α-aluminum(III) oxide (R-3c), F_O–N_O pair, most stable configuration of each charge state
functional: r2SCAN meta-GGA
remark: the supercell may bias an open shell's anisotropy; not checked against measurements
strain derivative of the defect formation energy, dE_f/dε, for biaxial tension in the (001) plane, q = +1, E_F at the VBM: -20 meV/%
dE_f/dε for uniaxial stress ∥ [100] (ε > 0 in tension, q = +1, E_F = E_VBM, min. over orientations): -52 meV/%
strain coefficient of the formation energy (tension positive) for uniaxial loading along [100] with free lateral relaxation, most positive over orientations, charge +1, Fermi level at E_V: 19 meV/%